According to transition-state theory on r²SCAN+rVV10, the reaction P=O + NH3 → P(NH2)-OH of one molecule with one P=O bond in borophosphosilicate glass with three B and two P to 14 Si (modelled as Si28B6P4O75) (at one 1.46 Å bond picked for a low product, with the attacked P bonded to 4 O, and the double bond's O to 1 P) (remark: not checked against measurements; the glass is a bond-switching model; other bonds change too; no tunnelling or back reaction) has a log₁₀ k_eff (effective rate per bond in s⁻¹, equilibrium with 1 bar gas, 400 °C) of -11.2 and a log₁₀ k_eff (effective rate per bond in s⁻¹, equilibrium with 1 bar gas, 900 °C) of -3.7.
At the transition-state theory on r²SCAN+rVV10 level, the reaction Al-O + H2S → Al-SH + H-O of one molecule with one Al-O bond in Al2O3 with an amorphous structure (a single typical 1.82 Å bond between the attacked Al (bound to 5 O) and the leaving O (bound to 3 Al, angles to the bond 118° and 132°)) (remark: not checked against measurements; a learned potential made the glass; other bonds change too; may be several orders of magnitude too high; the search is unsure in glasses with a metal; the attacked bond doesn't fully break; includes a lasting rearrangement of the glass; no tunnelling or back reaction) shows a log₁₀ k_eff (effective rate per bond in s⁻¹, equilibrium with 1 bar gas, 25 °C) of -71.9.
According to transition-state theory on r²SCAN+rVV10, the reaction In-O + H2O → In-OH + H-O of one molecule with one In-O bond in In2O3 with an amorphous structure (single site chosen for a low-energy TS and product: bond length 2.07 Å, In under attack bound to 5 O, departing O bound to 3 In with angles of 90° and 143° to that bond) (remark: not checked against measurements; a learned potential made the glass; other bonds change too; may be several orders of magnitude too high; the search is unsure in glasses with a metal; rough, as the saddle's unstable mode wasn't resolved; the attacked bond doesn't fully break; a higher saddle may lie on the way; no tunnelling or back reaction) has a log₁₀ k_eff (effective rate per bond in s⁻¹, equilibrium with 1 bar gas, 25 °C) of -0.1.
At the transition-state theory on r²SCAN+rVV10 level, the reaction As-As + H2O → As-OH + H-As of one molecule with one As-As bond in As2Se3 with an amorphous structure (at one 2.52 Å bond picked for a low transition state, with the attacked As bonded to 2 Se and 1 As, and the leaving As to 2 Se and 1 As at angles of 86° and 96° to the bond) (remark: not checked against measurements; a learned potential made the glass; other bonds change too; the highest of 2 saddles; includes a lasting rearrangement of the glass; no tunnelling or back reaction) shows a log₁₀ k_eff (effective rate per bond in s⁻¹, equilibrium with 1 bar gas, 400 °C) of -3.4 and a log₁₀ k_eff (effective rate per bond in s⁻¹, equilibrium with 1 bar gas, 900 °C) of 0.4.
At the transition-state theory on r²SCAN+rVV10 level, the reaction Si-C + H2O → Si-OH + H-C of one molecule with one Si-C bond in amorphous SiCN:H with a hydrogen content of 21 at.% (simulation cell Si46N32C26H28) (one bond chosen as representative, 1.9 Å long, coordination 2 N + 2 C at the attacked Si and 2 H + 2 Si at the leaving C, angles to the bond at that C 107°, 110°, 112°) (remark: not checked against measurements; the glass is a bond-switching model; other bonds change too; this glass's gap and easiest reactions may be those of defects; may be several orders of magnitude too high; no tunnelling or back reaction) shows a log₁₀ k_eff (effective rate per bond in s⁻¹, equilibrium with 1 bar gas, 25 °C) of -34.5.
According to transition-state theory on r²SCAN+rVV10, the reaction Si-O + NH3 → Si-NH2 + H-O of one molecule with one Si-O bond in SiCO glass without hydrogen (carbon content 9 at.%, represented by Si42C10O64) (one typical bond, r = 1.66 Å, θ(Si–O–Si) = 129°, nearest neighbors of attacked Si: 3 O and 1 C, of leaving O: 2 Si) (remark: not checked against measurements; the glass is a bond-switching model; other bonds change too; may be several orders of magnitude too high; no tunnelling or back reaction) has a log₁₀ k_eff (effective rate per bond in s⁻¹, equilibrium with 1 bar gas, 25 °C) of -21.5.
According to transition-state theory on r²SCAN+rVV10, the reaction Ta-N + H2O → Ta-OH + H-N of one molecule with one Ta-N bond in amorphous Ta3N5 (at one 2.06 Å bond picked for a low transition state, with the attacked Ta bonded to 6 N, and the leaving N to 3 Ta at angles of 103° and 119° to the bond) (remark: not checked against measurements; a learned potential made the glass; other bonds change too; may be several orders of magnitude too high; the search is unsure in glasses with a metal; the attacked bond doesn't fully break; no tunnelling or back reaction) has a log₁₀ k_eff (effective rate per bond in s⁻¹, equilibrium with 1 bar gas, 25 °C) of 8.8.